{"formula": "Sn₂S₃Se", "sg": "#156", "case": "(0001) plane strained biaxially by +1.5%, remaining dimensions unchanged", "xc": "PBE+D3(BJ)", "computed band gap [eV]": 0.6}
{"formula": "manganese(III) oxide", "sg": "#206", "case": "+1.5% [001] uniaxial strain", "xc": "GGA-PBEsol", "magnetization M [μB/atom]": 1.6}
{"formula": "Cs₄As₃Cl₃", "sg": "#8", "case": "(001) biaxial strain, ε = -1%", "xc": "PBE+D3", "V/N [Å³/atom]": 43}
{"formula": "Ga₃N₂P", "sg": "#156", "case": "(0001) biaxial strain, ε = -1%", "xc": "GGA-PBEsol", "electronic density of states near the Fermi level (within about 0.4 eV) [states/eV per atom]": 0.063, "strain energy [meV atom⁻¹]": 2.718, "⟨σ_∥⟩ (tension positive) [GPa]": -2.765}
{"formula": "AlB₃N₃P", "sg": "#25", "xc": "r²SCAN", "effective mass of electrons [m0]": 0.51}
{"formula": "Co2PtNi", "sg": "Pmmm", "xc": "revTPSS", "magnetization M [μB/atom]": 1.2}
{"formula": "HfZrO4", "sg": "Pc", "case": "+1.6% biaxial strain in the (001) plane", "xc": "SCAN", "effective mass of electrons [m0]": 2.35}
{"formula": "K₃NbO₈", "sg": "#121", "case": "(110) biaxial strain, ε = -2%", "xc": "PET-OMAD-S (machine-learned potential)", "V/N [Å³/atom]": 15}